r2SCAN run on L12 PdPt₃, +2.4% shear, axes [110] and [001] finished: density of states within about 0.2 eV of the Fermi level = 1.718 states/eV per atom, energy relative to the unstrained cell = 1.973 meV/atom, shear stress = 1.746 GPa
PBEsol run on BaVSe3 (P63/mmc), spins ferromagnetic finished: density of states within about 0.2 eV of the Fermi level = 0.803 states/eV per atom, spin polarisation near the Fermi level = 69.83 %, largest spin moment on one atom = 0.935 μB
AM05 run on L12 Au₃Pd (Pm3̄m) finished: density of states within about 0.2 eV of the Fermi level = 0.349 states/eV per atom, mean Fermi velocity = 9.123 10⁵ m/s, shear modulus (Hill average) = 33.86 GPa, Young's modulus (Hill average) = 95.62 GPa, elastic constant C11 = 207.6 GPa, elastic constant C12 = 168.0 GPa
PBE run on titanium (Ti) (Im3̄m) finished: density of states within about 0.2 eV of the Fermi level = 2.010 states/eV per atom, mean Fermi velocity = 3.234 10⁵ m/s
AM05 run on Sr2NbSnO6 (P4/mmm) finished: density of states within about 0.2 eV of the Fermi level = 0.416 states/eV per atom
LDA run on Al₂BeCSi (P3m1), under an applied pressure of 3 GPa finished: density of states within about 0.2 eV of the Fermi level = 0.121 states/eV per atom
optB88-vdW run on Mo2NbCN2 (P3m1) finished: density of states within about 0.2 eV of the Fermi level = 0.337 states/eV per atom
LDA run on Al₂As₂BiIn (P3m1), fixed InAl₂As₂Sb cell finished: density of states within about 0.2 eV of the Fermi level = 0.167 states/eV per atom